Computed values

Within r2SCAN meta-GGA, Fe₆ZnGa (space group R3̄m, no. 166) is found to have a magnetization M of 1.97 μ_B/atom.

CrGe₃Te₂ (space group R3̄m, no. 166) was studied in r2SCAN+rVV10 (remark: the magnetic order is undecided), where its magnetization M equals 0.49 μ_B/atom.

NbVNi₂Sn₂ (space group P6₃/mmc, no. 194) was studied in r2SCAN meta-GGA, where its magnetization M equals 0.35 μ_B/atom.

Within DFT (PBE), La8Ni4Al4I3 (space group P-6m2) is found to have a magnetization M of 0.00 μ_B/atom.

Sm₆MoTe₂ (space group P6̄2m, no. 189) was studied in r2SCAN meta-GGA (remark: 4f moments left out), where its magnetization M equals 0.19 μ_B/atom.

WSe2 (space group C2/m) was studied in r2SCAN+rVV10, where its magnetization M equals 0.00 μ_B/atom.

Within DFT (PBE), UMgSn (space group I4/mmm, no. 139) is found to have a magnetization M of 0.00 μ_B/atom.

K5TlS3 (space group Imm2) was studied in r2SCAN+rVV10, where its magnetization M equals 0.00 μ_B/atom.

Eu₃Y₃O₂N₄ (space group P4/mmm, no. 123) was studied in r2SCAN meta-GGA (remark: the magnetic order is undecided), where its magnetization M equals 0.00 μ_B/atom.

Li2CuTaSe4 (space group Pma2) was studied in HSE06 hybrid DFT, where its magnetization M equals 0.00 μ_B/atom.

Cs₆AuO₂Br (space group P6̄m2, no. 187) was studied in r2SCAN meta-GGA, where its magnetization M equals 0.00 μ_B/atom.

Within r2SCAN+rVV10, Cs2LiAlP2 (space group P-4m2) is found to have a magnetization M of 0.00 μ_B/atom.